Calculated properties

Crystal  Functional  Remark  Ea from the adsorbed reactant [eV]
MoO(NH3)Cl4_ads → MoOCl4_ads + NH3_ads on Mo2N(001) (β phase, Mo/N surface termination)  RPBE//rev-vdW-DF2  only an estimate, as no saddle converged; further bonds break past the saddle  0.30